Simulation summary

Calculations on cubic Li$_2$AgIn [F$\bar{4}$3m] with LAK (remark: doubtful: it includes the strain energy of another functional's geometry) yield an enthalpy of formation of -0.25 eV per atom.